In the lab, ZnTe (F-43m) shows a density of 5.7 g/cm³ (zincblende) and a cohesive energy of 109 kcal/mol (ZnS type, atomization enthalpy at 298 K, thermochemical cycle).
Q: What does r2SCAN+rVV10 give for zinc-blende ZnTe?
A: The volumetric mass density is 5.70 g/cm³, the formation energy ΔE<sub>cp</sub> relative to the most competing phases is -363 meV per atom and the cohesive energy of the solid is 2.63 eV/atom.

Task: estimate the r²SCAN result for Rb<sub>2</sub>LiAlF<sub>6</sub> [Fm-3m].
Answer: volumetric mass density 4.02 g/cm³, formation energy ΔE<sub>cp</sub> relative to the most competing phases 20 meV per atom and cohesive energy of the solid 4.64 eV/atom

Q: What does r2SCAN+U give for Ba<sub>2</sub>Cu(AsO<sub>4</sub>)<sub>2</sub> [C2/m]?
A: The volumetric mass density is 4.56 g/cm³ and the formation energy ΔE<sub>cp</sub> relative to the most competing phases is 3 meV per atom.

Experimentally, Ca2SiO4 (larnite (β), P21/c) has a density of 3.28 g/cm³ (measured specific gravity).
Task: estimate the r²SCAN result for K2NiF4-type C2S.
Answer: volumetric mass density 3.87 g/cm³, formation energy ΔE<sub>cp</sub> relative to the most competing phases 157 meV per atom and cohesive energy of the solid 6.04 eV/atom